gas-phase ligand exchange Rh(C2H4)2(acac) + Si2H6 → RhH(C2H4)2 + CH3C(O)CHC(CH3)OSiH2SiH3, acac: acetylacetonate by ωB97X-D3(BJ) => Δ‡S at 298 K and 1 bar (singlet PES, referenced to separated reactants) -164.1 J/(mol K), ΔZPE‡ (singlet, relative to separated reactants) 5.4 kJ mol⁻¹
regular Hf-O bond in the near-interface region of HfO2 on the (001) surface of Ge, 1.8 Å into the amorphous HfO2 from interface 1, the upper (001) face of Ge against HfO2, total charge 0, reaction: among the atoms of Hf-O + HF, a step that breaks O-Hf, O-Hf, O-Hf, O-Hf, Hf-O and O-H and forms O-Hf and O-H by RPBE (remark: one path at one site in one model; a more direct path may be much lower; not checked against measurements) => ΔE‡ (forward) 1.85 eV, energy of the transition state relative to the final state 2.23 eV
amorphous mixed oxide of indium, gallium and zinc in the atomic proportions 3:1:1, O atom (bonded to 1 In and 2 Ga; 3.95 Å from the defect) at an O vacancy holding two H (charge +2; as one H on metal and a hydroxyl; the missing O was bonded to 1 In and 2 Ga; nearest metals Ga at 1.9 Å, Ga at 2.2 Å, In at 2.8 Å, In at 3.4 Å and In at 3.5 Å) by LAK on r2SCAN geometries (remark: such values missed their lab check; a learned potential made the glass) => C_Q (e²qQ/h) of ¹⁷O 3.76 MHz
paraguanajuatite (Bi2Se3), point defect Mg_i by r2SCAN+rVV10 => magnesium Bader net charge at a total defect charge of +2 1.67 e